Computed values

- Pt₂Co₂SiSn₃ in Pm, No. 6: AM05 (remark: doubtful: it includes the strain energy of another functional's geometry) formation energy from the elements -0.36 eV atom⁻¹
- LaRhGe₃ in I4mm, No. 107, -1% biaxial strain in the (001) plane: DFT-PBE density of electronic states g(E) within roughly 0.2 eV on either side of the Fermi level 0.322 states/eV per atom, strain energy 2.108 meV per atom, avg. in-plane stress (+ = tension) -1.675 GPa